DFT results

YFe2Zn [R3m] was studied in optB86b-vdW, where its total magnetic moment per atom equals 0.62 μ_B/atom.
Within DFT (r2SCAN), CuAu₅ [#123] is found to have a formation energy of -0.02 eV per atom.
GaAuTi [#216] was studied in hybrid DFT (HSE06) (remark: without LO-TO splitting), where its highest optical phonon frequency at Γ equals 233 cm^-1.
Within DFT (PBEsol), Ni2Al [Cmc21] (at 10 GPa) is found to have a minimum optical phonon frequency ω_min at the Γ point (imaginary modes negative) of 85.30 cm^-1.
Within optB86b-vdW, Sb₂S₂Se [#166] (-1.5% biaxial strain in the (0001) plane) is found to have a mean atomic volume of 24.9 Å^3/atom.
SnZr₆Mg [#187] was studied in PET-OMAD-S (machine-learned potential), where its minimum optical phonon frequency ω_min at the Γ point (imaginary modes negative) equals 84.62 cm^-1.
MoBa₃S₆ [#12] was studied in DFT (r2SCAN), where its calculated bandgap equals 0.22 eV.
Be₂HgSSe₂ [#156] was studied in MS-B86bl, where its mean atomic volume equals 20.0 Å^3/atom.
Within MS-PBEl, AlRuTi [#189] is found to have a DOS near EF (about ±0.2 eV) of 0.888 states/eV per atom.
AlGa₃SbAs₃ [#6] was studied in DFT (PBEsol), where its formation energy equals -0.27 eV per atom.
Within DFT (PBEsol), Ga₃Au₂Ca [#191] (remark: without LO-TO splitting) is found to have a highest optical phonon frequency at Γ of 238 cm^-1.
AgYSe₂ [#19] was studied in DFT (PBEsol), where its minimum optical phonon frequency ω_min at the Γ point (imaginary modes negative) equals 32.06 cm^-1.